DFT results

[PBE+D3(BJ)] trigonal ordered In0.75Ga0.25Se0.75S0.25 (space group P3m1, trigonal), arsenic-on-sulfur substitution, 1 in 4: a = 3.955 Å, lattice constant c = 16.31 Å, mean dopant-site bond length (CN = 3) = 2.595 Å, relative change in volume per atom = 0.115 %
[LDA] germanium(II) bromide, 2D slab: calculated VBM–CBM gap = 2.17 eV
[PBE] monoclinic Cr2VTe4 (chromium vanadium telluride) (space group C2/m, monoclinic): minimum interatomic distance = 2.718 Å
[optB88-vdW] hexagonal close-packed elemental ruthenium(10-10) surface, 4.6 Å film: density of states N(E) averaged over approximately EF ± 0.2 eV = 1.594 states/eV per atom
[PBE] monoclinic ordered Ge0.2Si0.8C (space group Cm, monoclinic): volume = 10.8 Å³/atom
[PBEsol] trigonal AlGa2PSb2 (space group P3m1, trigonal), neutral antimony vacancy (next to 3 Al and 1 Ga), 24-atom cell, from the pure elements (remark: doubtful: it includes the strain energy of another functional's geometry): E_f = 3.11 eV
[PBEsol] tetragonal Fe-Co-Ni compound Fe3Co2Ni (space group P4/mmm, tetragonal): density of states N(E) averaged over approximately EF ± 0.4 eV = 0.962 states/eV per atom, spin polarisation in the vicinity of the Fermi level = -68.41 %, maximum spin magnetic moment on a single atom = 2.752 μB
[vdW-DF2] trigonal TiSn2S6 (titanium tin sulfide) (space group P-3m1, trigonal), vanadium-on-titanium substitution, 1 in 4: maximum spin magnetic moment on a single atom = 1.152 μB
[r2SCAN] tetragonal Fe-Co-Ni compound Fe2Co3Ni3 (space group P-4m2, tetragonal): density of states N(E) averaged over approximately EF ± 0.4 eV = 0.667 states/eV per atom, spin polarisation in the vicinity of the Fermi level = -58.19 %, maximum spin magnetic moment on a single atom = 3.011 μB
[revPBE] rhombohedral ordered PbS0.75Se0.25(10-10) surface (space group R-3m, rhombohedral), 4.9 Å film (remark: doubtful: it includes the strain energy of another functional's geometry): specific surface energy = 0.22 J/m2
[r²SCAN+rVV10] monoclinic SnTiS3Se (space group Pm, monoclinic): volume = 22.2 Å³/atom
[PBEsol] monoclinic SnSi4CGe4 (space group Cm, monoclinic), neutral silicon vacancy (site 3 of 4), 30-atom cell: density of states N(E) averaged over approximately EF ± 0.4 eV = 0.154 states/eV per atom
[PET-MAD-S 1.6 (machine-learned potential)] orthorhombic ordered W0.5Mo0.5Ge0.5Si1.5 (space group Amm2, orthorhombic): enthalpy of formation = -0.26 eV atom⁻¹
[PBEsol] cubic Na3AsSe3 (space group P2_13, cubic), sulfur-on-selenium substitution, 1 in 12: a = 8.790 Å, mean dopant–nearest-neighbour distance = 2.271 Å, relative change in volume per atom = -0.816 %
[PBEsol] monoclinic ordered Si0.5Ge0.5 (space group C2/m, monoclinic): volume = 21.4 Å³/atom
[PBEsol] rhombohedral GeSiCSn(11-20) surface (space group R3m, rhombohedral), 5.7 Å film: vacuum work function = 4.85 eV
[MACE-MPA-0 (machine-learned potential)] monoclinic ordered Ba0.5Sr0.5Al3.5Ga0.5 (space group Cm, monoclinic): volume = 22.7 Å³/atom
[PET-OMat-S (machine-learned potential)] orthorhombic FeCoB2 (iron cobalt boride) (space group Pmn2_1, orthorhombic), (100) slab, 4.5 Å film: specific surface energy = 3.01 J/m2
[r2SCAN] monoclinic InCu7O4 (indium copper oxide) (space group C2/m, monoclinic), neutral indium antisite on the copper site (site 2 of 4), 36-atom cell, from the pure elements: E_f = 0.00 eV
[RPBE+D3] orthorhombic ordered CdBr0.5Cl1.5 (space group Fmm2, orthorhombic) (remark: doubtful: it includes the strain energy of another functional's geometry): E_mix (ref. CdCl2 and CdBr2, both P-4m2) = 2.563 meV/atom
[PBEsol+D3] In2TeSe (space group Cm) (remark: doubtful: it includes the strain energy of another functional's geometry): enthalpy of formation = -0.37 eV atom⁻¹
[r²SCAN+D3(BJ)-ATM] hexagonal ordered W0.75Mo0.25S2 (space group P-6m2, hexagonal), vanadium-on-molybdenum substitution, 1 in 4 (remark: doubtful: it includes the strain energy of another functional's geometry): energy of substitution = 0.00 eV
[r²SCAN+D4] rhombohedral antimony(III) bromide (space group R-3, rhombohedral), 2D slab, 1 layer: calculated direct band gap = 3.452 eV
[PBE+D3(BJ)] monoclinic ordered Mg0.5Hg0.5I2 (space group P2_1/m, monoclinic), 2D slab, 1 layer: VBM depth below vacuum = 6.15 eV